First-principles data

Ir in Fm-3m, free-standing 0.77 nm thick (100) film, 4 atomic layers, with 6.7 H atoms/nm² adsorbed in an ordered layer on the top face, 300 K, current along [011] by RPBE on rescaled r2SCAN geometries (remark: not checked against measurements) -> ballistic conductance per width (Fermi level shifted by -0.2 eV) 17.2 G₀/nm, ballistic conductance per width (Fermi level shifted by -0.1 eV) 18.1 G₀/nm, ballistic conductance per width (Fermi level shifted by +0.1 eV) 14.9 G₀/nm, ballistic conductance per width (Fermi level shifted by +0.2 eV) 13.8 G₀/nm
In-Ga-Zn oxide (amorphous, 4:2:3 metal atomic ratio), O atom (bonded to 1 In and 3 Zn; 3.82 Å from the defect) at an O vacancy holding two H (charge +2; as one H on metal and a hydroxyl; the missing O was bonded to 1 In, 1 Ga and 2 Zn; nearest metals Ga at 1.8 Å, Zn at 2.1 Å, In at 2.5 Å, Zn at 2.9 Å and Zn at 3.5 Å) by r²SCAN (remark: such values missed their lab check; a learned potential made the glass) -> quadrupole coupling C_Q of ¹⁷O -1.31 MHz, field-gradient asymmetry η 0.71
gas-phase reaction WCl5 → WCl4 + Cl by optB88-vdW//PBE0-D3(BJ) (remark: spin-orbit coupling is treated only roughly) -> reaction enthalpy at 298 K 297.5 kJ/mol
gaseous OsS3, name: osmium trisulfide by binary-encounter-Bethe (BEB) theory on Hartree-Fock orbitals with an ωB97M-V threshold (remark: not checked against measurements; Hartree-Fock's electronic state may differ from DFT's) -> total electron-impact ionization cross section at 10 eV 0.0609 Å², total electron-impact ionization cross section at 12 eV 0.774 Å², total electron-impact ionization cross section at 15 eV 2.94 Å², total electron-impact ionization cross section at 20 eV 6.65 Å², total electron-impact ionization cross section at 30 eV 11.1 Å², total electron-impact ionization cross section at 50 eV 14.4 Å²
gas-phase dissociative electron attachment e⁻ + ZrCp(NH2)3 → ZrCp(NH2)2 + NH2⁻ by PBE0-D3(BJ)//ωB97X-D3(BJ) (remark: not checked against measurements) -> thermochemical threshold energy at 0 K 3.35 eV
C<sub>2</sub>H<sub>2</sub> adsorbed on H-terminated Si(100)-(2×1) with one H per dimer atom, coverage 0.85 per nm², reacted: 2 of its C on 1 Si, inserted into a surface bond, and in the surface 1 Si-Si bond opened by r2SCAN+rVV10 (remark: not checked against measurements; other products may be lower) -> reactive adsorption energy from the gas (negative if exothermic) -2.16 eV
a-InGaZnO<sub>4</sub> cooled at a rate of 3 × 10¹² K/s, O atom (bonded to 3 Ga; 3.94 Å from the defect) at interstitial H (charge +1; as a hydroxyl; nearest metals Ga at 2.3 Å, Zn at 2.4 Å, Zn at 2.5 Å, Ga at 2.6 Å and Zn at 3.2 Å) by LAK on r2SCAN geometries (remark: such values missed their lab check; a learned potential made the glass) -> quadrupole coupling C_Q of ¹⁷O 4.77 MHz
gaseous Zn(SiH3), name: (silyl)zinc by ωB97X-D3(BJ) -> zero-point energy 0.643 eV, lowest harmonic wavenumber 263 cm-1, highest harmonic wavenumber 2220 cm-1
antiferrodistortive SrTiO<sub>3</sub>, Vac<sub>Ti</sub>, charge -3, spin 1/2, about C1 symmetry, nucleus: Ti with 6 O at 1.86 to 2.06 Å, 1.94 Å from the atom with the most spin by HSE (remark: this charge is never the stable one; some of the distortion may be the host's own) -> isotropic ⁴⁷Ti hyperfine coupling a 3.96 MHz, axial ⁴⁷Ti hyperfine coupling b (A∥ = a + 2b) -0.47 MHz, quadrupole coupling eQVzz/h of ⁴⁷Ti 27.4 MHz, field-gradient asymmetry η 0.58, net spin on the atom (in its Voronoi cell) -0.036 electrons, net s spin on the atom (in its PAW sphere) -0.002 electrons
gas-phase reaction Mg(vinyl)2 → MgH(vinyl) + C2H2 by transition-state theory on r2SCAN-D4//PBE0-D3(BJ) (remark: not checked against measurements) -> log10 of the high-pressure rate constant in s⁻¹ (200 °C) -6.9, log10 of the high-pressure rate constant in s⁻¹ (300 °C) -3.4, log10 of the high-pressure rate constant in s⁻¹ (400 °C) -0.9
a single F adatom on bare α-Al2O3(0001) by HSE06+D3(BJ)//r2SCAN+rVV10 (remark: not checked against measurements) -> adsorption energy from the free atom (negative if bound) -2.580 eV
single W atom on freestanding pristine monolayer PtS<sub>2</sub> in the 1T phase by r2SCAN+rVV10 (remark: this method missed its lab check; may not be converged) -> binding energy (at its deepest site, against the free atom, positive if bound) 5.96 eV, energy relative to the free atom (at the transition state for passing through) -4.01 eV, energy relative to bulk W (at its deepest site) 2.40 eV, energy relative to bulk W (at the transition state for passing through) 4.35 eV
gas-phase reaction Mo(PF3)6 → Mo(PF3)5 + PF3 by a collision-limit estimate on ωB97M-V//PBE0-D3(BJ) with Lindemann falloff (remark: not checked against measurements) -> log10 of an upper bound on the rate constant in s⁻¹ (300 °C, in 100 Pa of N2) 4.4
initially bare Ru(0001), after adsorbing 23.8 H per nm², reaction 1/2 H2(g) → H(surface), 0.76 nm² cell by r2SCAN+rVV10 (remark: this method missed its lab check) -> mean reaction energy (from zero up to this coverage) -0.35 eV, mean reaction energy (from 15.9 per nm² up to this coverage) 0.29 eV
interstitial H in amorphous In-Ga-Zn oxide (In:Ga:Zn = 1:2:1), 171-atom sample no. 5, Fermi level at the conduction band minimum, against ½H2 by HSE (remark: a learned potential made the glass; not checked against measurements) -> formation energy at the most stable site (charge +1) -0.61 eV, formation energy at the most stable site (charge -1, counting only the hydride at -1) 0.09 eV
NH<sub>2</sub>⁺ formation by elimination of neutral Y(NH<sub>2</sub>) from gas-phase Y(NH<sub>2</sub>)<sub>2</sub>⁺ by ωB97M-V//ωB97X-D3(BJ) (remark: not checked against measurements) -> dissociation energy at 0 K 9.27 eV
HfZrO4 in Pc, Co on Hf's site, net spin 5 μB at charge 0 and 4 μB at charge -1 by DD-r2SCAN (remark: the same atoms are lower as another defect; such values missed their lab check) -> relaxation energy (charge 0, from the geometry of charge -1) 1.11 eV, Huang Rhys factor (charge 0, from the geometry of charge -1) 32, effective phonon energy (charge 0, along the 0/-1 configuration coordinate) 29 meV, relaxation energy (charge -1, from the geometry of charge 0) 1.26 eV, Huang Rhys factor (charge -1, from the geometry of charge 0) 34, effective phonon energy (charge -1, along the 0/-1 configuration coordinate) 32 meV
the gas-phase dissociation InF3(C2H4)⁺ (rearranged) → InF2(C2H4)⁺ + F by ωB97M-V//ωB97X-D3(BJ) (remark: not checked against measurements) -> dissociation energy at 0 K 2.15 eV
m-HfO<sub>2</sub>, H<sub>i</sub>–Al<sub>Hf</sub> complex, lowest-energy configuration for each charge state by HSE (remark: not checked against measurements) -> transition level above the valence band top at a hydrostatic volume change of -1.5% (0/-2) 4.458 eV, transition level above the valence band top at a hydrostatic volume change of +1.5% (0/-2) 4.434 eV, transition level above the valence band top at -2% biaxial strain in the (001) plane (0/-2) 4.552 eV, transition level above the valence band top at +2% biaxial strain in the (001) plane (0/-2) 4.373 eV, transition level above the valence band top at -1% strain under uniaxial stress along [100] (0/-2) 4.482 eV, transition level above the valence band top at +1% strain under uniaxial stress along [100] (0/-2) 4.397 eV
clean tungsten (110) surface, bis(cyclopentadienyl)dimethylhafnium adsorbed on a full inhibitor layer of (dimethylamino)trimethylsilane (bound by SiMe3(NMe2) → SiC5H14N* + ½ H2; 2.0 per nm²), less one molecule per cell,, simulation cell cross-section 1.48 nm² by transition-state theory on rev-vdW-DF2//r2SCAN+rVV10 (remark: not checked against measurements; with estimated vibrations) -> Arrhenius activation energy of molecular desorption (250 °C) 1.75 eV, log10 of the rate constant of molecular desorption in s⁻¹ (150 °C) -0.5, log10 of the rate constant of molecular desorption in s⁻¹ (250 °C) 3.5, log10 of the rate constant of molecular desorption in s⁻¹ (350 °C) 6.2
perovskite SrTiO<sub>3</sub> with 3 Sr replaced by Ba in a supercell of 4 formula units, lowest arrangement found, (111) film clamped to the lattice of SrRuO3, space group Pm, pseudocubic axes a ≤ b ≤ c, single domain at 0 K and fixed strain by r2SCAN+rVV10 with PBEsol's Born charges and ε∞ (remark: this method missed its lab check; for one orientation of the dopants; the cell is polar, so this may be a frozen ferroelectric's response; omits the quantum motion that keeps real SrTiO3 non-polar) -> permittivity between fields of ±1 MV/cm (normal to the film) 72.3, polarization induced by 1 MV/cm (normal to the film, in the stiffer sense) 4.76 μC/cm², energy density stored at 1 MV/cm (normal to the film, in the stiffer sense) 2.25 J/cm³
NH<sub>3</sub>-facilitated splitting of the Si–N linkage of SiF<sub>3</sub>-NHSiH<sub>3</sub> (a molecular model of silicon nitride) by water in aqueous media, 3 additional explicit H₂O, etchant at 1 mol L⁻¹, associative reaction path by B3LYP-D4/C-PCM (remark: this method missed its lab check; ωB97M-V's Si-N barriers are far below those from measured etch rates) -> Gibbs energy rise at 25 °C (between the two points that set ωB97M-V's barrier) 29.3 kJ/mol
V_O in a-In-Zn-O (In:Zn = 1:3), model 3 (153 atoms/cell), Fermi level at E<sub>C</sub>, reservoir ½O<sub>2</sub> by HSE06 (relaxed in HSE06) (remark: a learned potential made the glass; not checked against measurements) -> formation energy at the most stable site (charge +2) 1.69 eV, formation energy at the most stable site (charge 0) 2.57 eV
NH<sub>3</sub>* + I* → NH<sub>2</sub>* + HI* on the N-terminated ε-TaN(10-11) surface by optB88-vdW//rev-vdW-DF2 (remark: the same calculation in rev-vdW-DF2 missed its lab check) -> activation barrier from the separately adsorbed reactants 2.28 eV